First-principles data

CrGe3 (Cmmm) | r2SCAN meta-GGA | density ρ 5.47 g/cm^3 | decomposition energy (negative if stable) 46 meV per atom | E<sub>coh</sub> 3.74 eV per atom | electronic density of states at the Fermi level N(E<sub>F</sub>) 0.13 per eV per atom
β-cobaltous sulfate | r2SCANh | computed direct gap E<sub>g</sub>^dir 3.84 eV | density ρ 3.79 g/cm^3; vs experiment: density = 3.71 g/cm³ (H0_9 type)
BaV<sub>2</sub>Sb<sub>2</sub> (Pmm2, orthorhombic) | r2SCAN meta-GGA | volume 27.2 Å^3/atom
Ba2AsN3 (Cmcm) | r2SCAN meta-GGA | density ρ 5.76 g/cm^3 | decomposition energy (negative if stable) 212 meV per atom | E<sub>coh</sub> 4.12 eV per atom
ScSb<sub>3</sub>Te<sub>6</sub> (P2<sub>1</sub>/m, monoclinic) | r2SCAN+rVV10 | ΔH<sub>f</sub> -0.40 eV per atom
Na<sub>3</sub>AlRu<sub>2</sub>Si<sub>2</sub>O<sub>12</sub> (I4<sub>1</sub>/acd, tetragonal) | r2SCAN meta-GGA | ΔH<sub>f</sub> -2.15 eV per atom
HfMnNiZn2Ge4 (P-4m2) | r2SCAN meta-GGA | net magnetic moment μ 0.18 μB per atom
CaCd<sub>2</sub>Br<sub>6</sub> (P-31m, trigonal) | HSE06 hybrid DFT | computed electronic band gap 4.03 eV
NaBaHgSb (P4/nmm, tetragonal) | r2SCAN meta-GGA | ΔH<sub>f</sub> -0.78 eV per atom
Co<sub>10</sub>Be<sub>11</sub>Al<sub>5</sub> (P4/mmm, tetragonal) | DFT (PBEsol) | net magnetic moment μ 0.00 μB per atom
Os₃MnLi (P-3m1) | r2SCAN meta-GGA | density ρ 14.61 g/cm^3 | decomposition energy (negative if stable) 80 meV per atom | E<sub>coh</sub> 5.80 eV per atom | electronic density of states at the Fermi level N(E<sub>F</sub>) 0.56 per eV per atom
tellurium(VI) oxide (R-3c, rhombohedral) | diffusion Monte Carlo on cohesion (with LDA's fixed nodes, against r2SCAN+rVV10) | diffusion Monte Carlo correction to the cohesive energy -0.52 eV per atom
Y2CoTi2N5 (C2/m) | r2SCAN meta-GGA (remark: the magnetic order is undecided) | highest magnetic moment on any atom 0.33 μB | μ<sub>0M</sub> 0.00 T | unsigned degree of spin polarisation at E<sub>F</sub> 0.00 % | energy of the lowest non-ferromagnetic order relative to the ferromagnetic state -1.1 meV per magnetic atom
Ba<sub>2</sub>Bi (110) surface (I4/mmm, tetragonal) | r2SCAN+rVV10 (remark: perhaps lowered by a distortion) | surface energy σ 0.45 J m⁻²
InCr<sub>2</sub>W<sub>2</sub>O<sub>3</sub>F<sub>9</sub> (11-26) surface (R32, rhombohedral) | r2SCAN meta-GGA (remark: may be polar) | surface energy σ 0.77 J m⁻²
MgNi<sub>2</sub>Mn<sub>3</sub>O<sub>8</sub> (Imm2, orthorhombic) | r2SCAN+U | volume 10.4 Å^3/atom
Sr2V2O5 (Ama2) | r2SCAN+U | modulus of rigidity 61 GPa | tensile modulus 158 GPa
Mg<sub>4</sub>Ni<sub>2</sub>SiO<sub>8</sub> (I4/mmm, tetragonal) | r2SCAN+U | ΔH<sub>f</sub> -2.58 eV per atom
Tb<sub>2</sub>Cu<sub>3</sub>Cr<sub>3</sub>Te<sub>6</sub> (P-3m1, trigonal) | r2SCAN meta-GGA (remark: 4f moments left out; the magnetic order is undecided) | net magnetic moment μ 0.30 μB per atom
Al<sub>4</sub>Mo<sub>6</sub>O<sub>15</sub> (R-3c, rhombohedral) | r2SCAN+U | net magnetic moment μ 0.00 μB per atom
Mg3IrO5 (C2/m), no spin | r2SCAN meta-GGA | volume 10.3 Å^3/atom
SrGePN<sub>3</sub> (Ama2, orthorhombic) | r2SCAN meta-GGA | volume 13.8 Å^3/atom
Sm<sub>2</sub>NiGeRu<sub>2</sub>O<sub>12</sub> (P312, trigonal) | r2SCAN+rVV10 | ΔH<sub>f</sub> -2.01 eV per atom
Cu<sub>3</sub>FeGaRh<sub>3</sub>O<sub>9</sub> (P3m1, trigonal) | r2SCAN+U | E(lowest collinear) − E(spin spiral) 17.9 meV per magnetic atom | twist rate of the spin spiral 769 ° per nm | modulation period of the spiral spin structure 5 Å | deviation from collinearity of the nearest mutually rotated spins in the spin spiral 60 degrees